When orthorhombic LaPdPt4 in Cmmm is calculated with GGA-PBEsol, the lowest ω_opt(Γ) (< 0 if imaginary) is 46.55 1/cm.